Calculated properties

## InGaZnO4 (amorphous, quench rate = 3 K/ps), Ga atom (bonded to 5 O; to 4 O without the defect; 2.34 Å from the defect) at interstitial H (charge +1; as a hydroxyl; nearest metals Ga at 2.3 Å, Ga at 2.4 Å, In at 2.6 Å, Ga at 3.0 Å and Ga at 3.0 Å)
r²SCAN results
remark: such values missed their lab check; a learned potential made the glass
NQCC C_Q for Ga-71: 21.0 MHz
EFG asymmetry parameter η: 0.79